{"compound": "SrPtSi", "space_group": "P213", "method": "DFT (r2SCAN)", "mass density [g/cc]": 7.48, "energy relative to competing phases [meV per atom]": -153, "cohesive energy [eV atom⁻¹]": 5.14, "electronic density of states at the Fermi level N(E_F) [per eV per atom]": 0.17}
{"compound": "ScNi", "space_group": "Pnma", "method": "DFT (r2SCAN)", "total magnetic moment per atom [μ_B/atom]": 0.00}